formula  space group  system  theory  formation energy [eV/atom]  lab value
Zr2Lu2O7  C2/m  -  r2SCAN meta-GGA  -3.68  -
AgGe2Te3  Immm  -  r2SCAN+rVV10  -0.04  -
Ag2H3C6O4SCl  P21/c  -  r2SCAN+rVV10  -0.36  -
BaHI  P4/nmm  -  HSE06 hybrid DFT  -1.38  -
Nb5BaO8  P4/m  -  r2SCAN meta-GGA  -2.72  -
MnCuO2  C2/m  -  r2SCAN+U+rVV10  -1.50  -
Hf6Ni7Ga16  Fm-3m  -  r2SCAN meta-GGA  -0.49  -
β-cristobalite SiO2  Fd-3m  -  r2SCAN meta-GGA  -3.00  formation enthalpy -905.5 kJ/mol (high cristobalite, 298 K)
FeLi3HP2O8  P-1  -  r2SCAN+U  -2.32  -
β-NpNa2O4  -  -  r2SCAN+U  -2.61  NpNa2O4 (α, Pbam): formation enthalpy -1763.8 kJ/mol (298.15 K)
BiSbTe2S  R3m  -  r2SCAN+rVV10  -0.26  -
Ca3Ga2Sn2  Immm  -  r2SCAN meta-GGA  -0.68  -
In9Bi7O24  P1  NSP calculation  r2SCANh  -1.53  -
FeZr3N  Cmcm  -  r2SCAN meta-GGA  -0.84  -
Na8Tl7Ni8CoF48  P312  -  HSE06 hybrid DFT  -2.32  -
BaSr2(PO4)2  R-3m  -  r2SCAN meta-GGA  -3.15  -
CoRu7  P-6m2  -  r2SCAN meta-GGA  0.08  -
In2Na2SiS6  Cc  -  r2SCAN+rVV10  -1.02  -
SnZnCuAgTe4  I-4  NSP calculation  r2SCAN meta-GGA  -0.28  -
RbYP2O7  P21/c  -  r2SCAN meta-GGA  -2.91  -
ZnCa17Sr9O27  R3m  -  r2SCAN meta-GGA  -3.04  -
Hf4GaSi  P4/mcc  -  r2SCAN meta-GGA  -0.63  -
Hf5C4N  Immm  -  r2SCAN meta-GGA  -1.30  -
Cd7Cu16GeSi8Se24S8  Cm  -  r2SCANh  -0.54  -